Calculations on the (110) surface plane of orthorhombic SrWO₄ (strontium tungstate) [Cmc2₁, no. 36] (11.2 Å film) with DFT (PBEsol) yield an average nearest-neighbor distance of 1.921 Å, a z_max − z_min of the slab's atomic positions of 10.89 Å and a shortest interatomic distance d_min of 1.762 Å.

Calculations on neutral Va_Ga (site 6 of 7) in monoclinic InGa₇P₅As₃ [Pm, no. 6] (32-atom cell, from the pure elements) with DFT (PBEsol) yield a ΔE_f of 4.01 eV.

Calculations on a sheet of Hf3S2SeTe3 [R3] (2 layers) with optB88-vdW (remark: doubtful) yield an EA of 4.78 eV.

With DFT (r2SCAN), we obtain for Cl_O (4-fold site) in orthorhombic NiCu₃O₆ [Cmmm, no. 65] (1 in 18) a substitutional energy of 1.03 eV.

Calculations on monoclinic Ca₃HfSn₂N₆ [C2/m, no. 12] with DFT (r2SCAN) yield a mean Hf–neighbor distance (6 nearest neighbors) of 2.237 Å and a mean Sn–neighbor distance (6 nearest neighbors) of 2.266 Å.

With r2SCAN+SOC, we obtain for neutral Va_In in tetragonal In₂PBi [I-42d, no. 122] (32-atom cell, from the pure elements) (remark: doubtful: it includes the strain energy of another functional's geometry) a ΔE_f of 2.28 eV.

With hybrid DFT (HSE06), we obtain for a (100) slab of Mo₂RuNi (about 8 Å thick ({110} on the underlying tetragonal axes)) a calculated energy gap of 0.00 eV.

Calculations on neutral Caᵢ in orthorhombic ordered Ba₀.₇₅Ca₀.₂₅Te [Cmmm, no. 65] (32-atom cell, from the pure elements) with DFT (PBEsol) yield a ΔE_f of 1.56 eV.

Calculations on monoclinic ZrAlNb₂C₃ [Cm, no. 8] with DFT (PBEsol) yield a volume per atom of 12.6 A^3/atom.

Calculations on tetragonal YIr₂GaSi(100) [P4/nmm, no. 129] (10.2 Å film) with hybrid DFT (HSE06) yield a calculated energy gap of 0.00 eV.

With DD-r2SCANH, we obtain for rhombohedral ordered In₀.₅Al₀.₅Sb [R3m, no. 160] a calculated largest spacing between adjacent energy levels near the Fermi level of 1.128 eV and a calculated energy of the lowest unoccupied state relative to the highest occupied state of 1.128 eV.

With SG4, we obtain for tetragonal FrLiZnPo₂(100) [I-4m2, no. 119] (9.1 Å film) a calculated direct gap E_g,dir of 0.912 eV.

With DFT (r2SCAN), we obtain for a neutral W vacancy in WSi5C6 [Pmm2] (48-atom cell) a density of electronic states g(E) within roughly 0.4 eV on either side of the Fermi level of 0.174 states/eV per atom.

Calculations on CoPtCu2 [I-4m2] with MACE-MPA-0 (machine-learned potential) yield a ΔE_f of -0.01 eV/atom.

Calculations on an ultrathin sheet of hexagonal CaC₁₂ [P6/mmm, no. 191] (1 layer) with vdW-DF-C09 yield a density of electronic states g(E) within roughly 0.2 eV on either side of the Fermi level of 0.199 states/eV per atom.

With TASK, we obtain for the (001) surface of Pt4Ag [C2/m] (12.0 Å film) a vacuum work function of 5.49 eV.